AsGa4Sb3 (Cm, No. 8), neutral point defect Sb(i), 32-site supercell, all Δμ = 0 relative to the elemental phases
functional: DFT (PBEsol)
remark: doubtful
defect formation enthalpy ΔH_f: 2.7 eV

Nb2PdS2Se4 (C2/m, No. 12), neutral point defect Vac(Se) (next to 2 Nb and 1 Pd), 27-site supercell, all Δμ = 0 relative to the elemental phases
functional: rVV10
defect formation enthalpy ΔH_f: 2.2 eV

TaV2W3 (P4/mmm, No. 123), neutral point defect C(i), 24-site supercell, all Δμ = 0 relative to the elemental phases
functional: HSE06 hybrid DFT
remark: doubtful: it includes the strain energy of another functional's geometry
defect formation enthalpy ΔH_f: -0.8 eV

FeRh4ZnIn2 (P4/mmm), neutral In vacancy (site 1 of 2), 32-atom cell, from the pure elements
functional: r2SCAN meta-GGA
defect formation enthalpy ΔH_f: 3.2 eV

N6TiZr5 (P-3m1, No. 164), neutral point defect O(i), 36-site supercell, all Δμ = 0 relative to the elemental phases
functional: DFT (PBEsol)
defect formation enthalpy ΔH_f: -0.2 eV

In2Pt5Rh (Pbam, No. 55), neutral point defect Vac(Pt) (site 3 of 3), 32-site supercell, all Δμ = 0 relative to the elemental phases
functional: rev-vdW-DF2
remark: doubtful: it includes the strain energy of another functional's geometry
defect formation enthalpy ΔH_f: 1.3 eV

LaNb2Ni9 (C2/m, No. 12), neutral point defect Vac(Ni) (10-fold site), 36-site supercell, all Δμ = 0 relative to the elemental phases
functional: r2SCAN meta-GGA
defect formation enthalpy ΔH_f: 1.9 eV

Al3As7GaIn3 (Imm2, No. 44), neutral point defect Vac(Al) (site 2 of 3), 28-site supercell, all Δμ = 0 relative to the elemental phases
functional: DFT-LDA
remark: doubtful: it includes the strain energy of another functional's geometry
defect formation enthalpy ΔH_f: 4.0 eV

NSnTi2 (P6_3/mmc, No. 194), neutral point defect Vac(Ti), 32-site supercell, all Δμ = 0 relative to the elemental phases
functional: AM05
remark: doubtful: it includes the strain energy of another functional's geometry
defect formation enthalpy ΔH_f: 2.5 eV

GaTi2 (I4/mmm, No. 139), neutral point defect Ti(Ga), 27-atom supercell, Ga-rich conditions
functional: OFR2
remark: doubtful: it includes the strain energy of another functional's geometry
defect formation enthalpy ΔH_f: 1.7 eV

CaAg6In6 (C2/m), neutral C interstitial, 26-atom cell, from the pure elements
functional: PET-OMAD-S (machine-learned potential)
defect formation enthalpy ΔH_f: 3.5 eV

Al4Ca2PdPt3 (P-4m2, No. 115), neutral point defect Vac(Pd), 40-site supercell, all Δμ = 0 relative to the elemental phases
functional: PET-OMat-S (machine-learned potential)
defect formation enthalpy ΔH_f: 1.4 eV